{"formula": "(110) tetragonal PtAu4Ag4 surface", "sg": "I4/mmm", "case": "12.1 Å film", "xc": "GGA-PBEsol", "electron work function [eV]": 4.90}